Task: estimate the PBE result for the Cd2MgSe3(10-10) surface [P6_3mc] (slab thickness = 3.8 Å).
Answer: E_vac − E_CBM 3.71 eV